Compound & Case & Method & Remark & Result \\
\hline
an isolated pair of neutral Ag and Sb atoms & lowest electronic state found, relative to the separate atoms & scalar-relativistic PBE0 & not checked against measurements & V(r = 2.4 Å) -1.398 eV \\
free pair of neutral nitrogen and niobium atoms & lowest electronic state found, relative to the separate atoms & scalar-relativistic PBE0 & not checked against measurements & V(r = 0.15 Å) 9479.4 eV; V(r = 0.2 Å) 5564.9 eV; V(r = 0.25 Å) 3562.4 eV; V(r = 0.3 Å) 2347.6 eV; V(r = 0.35 Å) 1597.4 eV; V(r = 0.4 Å) 1122.7 eV \\
free pair of neutral rubidium and niobium atoms & lowest electronic state found, relative to the separate atoms & scalar-relativistic r2SCAN & not checked against measurements & V(r = 0.3 Å) 9465.4 eV; V(r = 0.35 Å) 6314.6 eV; V(r = 0.4 Å) 4431.7 eV; V(r = 0.45 Å) 3230.8 eV; V(r = 0.5 Å) 2311.8 eV; V(r = 0.6 Å) 1255.6 eV \\
an isolated pair of neutral Ar and Zn atoms & lowest electronic state found, relative to the separate atoms & scalar-relativistic MP2 & not checked against measurements & V(r = 1.1 Å) 54.12 eV; V(r = 1.2 Å) 36.34 eV; V(r = 1.3 Å) 24.48 eV; V(r = 1.4 Å) 16.63 eV; V(r = 1.5 Å) 11.46 eV; V(r = 1.6 Å) 8.037 eV \\
free pair of neutral beryllium and sulfur atoms & lowest electronic state found, relative to the separate atoms & scalar-relativistic PBE0 & not checked against measurements & V(r = 1.3 Å) 1.718 eV; V(r = 1.4 Å) -0.896 eV; V(r = 1.5 Å) -2.420 eV \\
free pair of neutral strontium and tantalum atoms & lowest electronic state found, relative to the separate atoms & scalar-relativistic Hartree-Fock & not checked against measurements; lacks spin-orbit coupling, which matters here & V(r = 1.1 Å) 151.9 eV; V(r = 1.2 Å) 100.6 eV; V(r = 1.3 Å) 67.87 eV; V(r = 1.4 Å) 46.36 eV; V(r = 1.5 Å) 31.61 eV; V(r = 1.6 Å) 21.69 eV \\
an isolated pair of neutral Ne and Pb atoms & lowest electronic state found, relative to the separate atoms & scalar-relativistic MP2 & not checked against measurements; lacks spin-orbit coupling, which matters here & V(r = 1.5 Å) 12.21 eV; V(r = 1.6 Å) 8.039 eV; V(r = 1.8 Å) 3.547 eV; V(r = 2 Å) 1.576 eV; V(r = 2.2 Å) 0.689 eV; V(r = 2.4 Å) 0.286 eV \\
an isolated pair of neutral He and Fe atoms & lowest electronic state found, relative to the separate atoms & scalar-relativistic LDA & not checked against measurements & V(r = 1.2 Å) 2.686 eV; V(r = 1.3 Å) 1.697 eV; V(r = 1.4 Å) 1.212 eV; V(r = 1.5 Å) 0.875 eV; V(r = 1.6 Å) 0.587 eV; V(r = 1.8 Å) 0.310 eV \\
an isolated pair of neutral Cl and Ti atoms & lowest electronic state found, relative to the separate atoms & scalar-relativistic MP2 & not checked against measurements & V(r = 0.2 Å) 7288.3 eV; V(r = 0.25 Å) 4691.2 eV; V(r = 0.3 Å) 3110.0 eV; V(r = 0.35 Å) 2120.8 eV; V(r = 0.4 Å) 1501.7 eV; V(r = 0.45 Å) 1098.4 eV \\
free pair of neutral lutetium and hafnium atoms & lowest electronic state found, relative to the separate atoms & scalar-relativistic LDA & not checked against measurements; lacks spin-orbit coupling, which matters here & V(r = 1.1 Å) 150.9 eV; V(r = 1.2 Å) 93.15 eV; V(r = 1.3 Å) 57.87 eV; V(r = 1.4 Å) 36.00 eV; V(r = 1.5 Å) 21.99 eV; V(r = 1.6 Å) 13.13 eV \\
free pair of neutral oxygen and tantalum atoms & lowest electronic state found, relative to the separate atoms & scalar-relativistic MP2 & not checked against measurements; lacks spin-orbit coupling, which matters here & V(r = 0.8 Å) 140.9 eV; V(r = 0.9 Å) 77.82 eV; V(r = 1 Å) 42.10 eV; V(r = 1.1 Å) 20.99 eV; V(r = 1.2 Å) 7.781 eV; V(r = 1.3 Å) -0.272 eV \\
an isolated pair of neutral Na and Sb atoms & lowest electronic state found, relative to the separate atoms & scalar-relativistic MP2 & not checked against measurements & V(r = 1.8 Å) 5.205 eV; V(r = 2 Å) 2.454 eV; V(r = 2.2 Å) 0.657 eV; V(r = 2.4 Å) -0.317 eV; V(r = 2.6 Å) -0.789 eV \\
free pair of neutral yttrium and tellurium atoms & lowest electronic state found, relative to the separate atoms & scalar-relativistic CCSD(T) & not checked against measurements; less sure, as one determinant describes the pair poorly & V(r = 1.5 Å) 39.01 eV \\
free pair of neutral hydrogen and iridium atoms & lowest electronic state found, relative to the separate atoms & scalar-relativistic LDA & not checked against measurements; lacks spin-orbit coupling, which matters here & V(r = 0.45 Å) 179.2 eV; V(r = 0.5 Å) 130.3 eV; V(r = 0.6 Å) 70.48 eV; V(r = 0.7 Å) 38.59 eV; V(r = 0.8 Å) 20.68 eV; V(r = 0.9 Å) 10.21 eV \\
free pair of neutral argon and bismuth atoms & lowest electronic state found, relative to the separate atoms & scalar-relativistic CCSD(T) & not checked against measurements; lacks spin-orbit coupling, which matters here & V(r = 1.6 Å) 22.01 eV; V(r = 1.8 Å) 11.07 eV; V(r = 2 Å) 5.861 eV; V(r = 2.2 Å) 3.397 eV; V(r = 2.4 Å) 2.255 eV; V(r = 2.6 Å) 1.357 eV \\
free pair of neutral tellurium and osmium atoms & lowest electronic state found, relative to the separate atoms & scalar-relativistic Hartree-Fock & not checked against measurements; lacks spin-orbit coupling, which matters here & V(r = 2 Å) 2.833 eV; V(r = 2.2 Å) 0.128 eV \\